Within transition-state theory on rev-vdW-DF2//r²SCAN+rVV10 (no better than guessing on published processes), the initial uptake of HfCl4 after the inhibitor benzotriazole (100 Pa; a full layer wherever it stays) on bare W(110) vs. amorphous Si3N4 (4.3 nm⁻² NH2, 4.3 nm⁻² NH) (precursor at 10 Pa) (remark: this method missed its lab check on sticking probabilities; first steps on ideal surfaces, not a film's selectivity; one patch of a glass that a learned potential made; the limits are for a further step that takes 1 s or no time; the slab has a lower form; this approach missed its lab check on selectivity; uptake on Si3N4 is rough; uptake on W(110) may be too high) is found to have a lower limit of log10 r_uptake(W(110)) − log10 r_uptake(Si3N4) at 250 °C of 17.5, a lower limit of log10 r_uptake(W(110)) − log10 r_uptake(Si3N4) at 350 °C of 12.8, a maximum log10 ratio of uptake rates, W(110) over Si3N4, at 250 °C (upper bound) of 20.1 and a maximum log10 ratio of uptake rates, W(110) over Si3N4, at 350 °C (upper bound) of 17.7.